DFT results

r2SCAN gives Sn₂Si in P6₃/mcm a formation enthalpy of 0.09 eV/atom. r2SCAN+rVV10 predicts that PtMnMgCuSe₄ in P-3m1 has a formation enthalpy of -0.73 eV/atom. r2SCAN predicts that Ag₄Ba₂O₃ in Cmcm has a formation enthalpy of -1.32 eV/atom. r2SCAN predicts that Cu₄O in Cmme has a formation enthalpy of -0.26 eV/atom. r2SCAN gives FeIn4Si5 in P63/mmc a formation enthalpy of 0.16 eV/atom. r2SCAN predicts that Al₃Mo₂Sr₃ in P4/nmm has a formation enthalpy of 0.02 eV/atom. r2SCAN gives Fe₄Ge₃ in P-3m1 a formation enthalpy of -0.02 eV/atom. r2SCAN gives MoB2O6 in Pmn21 a formation enthalpy of -2.27 eV/atom. r2SCAN predicts that TlCuF6 in Fm-3m has a formation enthalpy of -1.76 eV/atom. rev-vdW-DF2 predicts that Sc₂Pd₃S₆ in P6₃/mmc has a formation enthalpy of -0.97 eV/atom. r2SCAN predicts that MgSe in I4/mcm has a formation enthalpy of -1.36 eV/atom. When MgSe (phase not stated) is measured, the formation enthalpy is -65.2 kcal/mol (298 K). r2SCAN gives LaAlZrO5 in P21/c a formation enthalpy of -3.52 eV/atom. r2SCAN predicts that Al₃C₂N in P3m1 has a formation enthalpy of -0.58 eV/atom. r2SCAN+rVV10 predicts that PtCuS₂ in P-4m2 has a formation enthalpy of -0.39 eV/atom. r2SCAN gives Fe₃Mg₂LiTe₆ in P-31m a formation enthalpy of -0.41 eV/atom. r2SCANh predicts that MgBaS₂ in I-42d has a formation enthalpy of -1.97 eV/atom. r2SCAN gives AlScMg₃N₄ in R-3m a formation enthalpy of -1.27 eV/atom. r2SCAN+rVV10 predicts that Au₄NiS₃ in Pm has a formation enthalpy of -0.15 eV/atom. r2SCAN gives TiGeRuO₆ in Pc a formation enthalpy of -2.09 eV/atom. r2SCAN+rVV10 gives Zn3SnO5 in Pmn21 a formation enthalpy of -1.74 eV/atom. r2SCAN predicts that KFeCrV2O8(OH) in P21/m has a formation enthalpy of -2.23 eV/atom. r2SCAN predicts that Ba2CrRuO6 in P-3m1 has a formation enthalpy of -2.41 eV/atom. HSEsol predicts that InZn₂AgSe₄ in P-3m1 has a formation enthalpy of -0.64 eV/atom. r2SCAN predicts that YSm₂LiTe₅ in C2/m has a formation enthalpy of -1.63 eV/atom.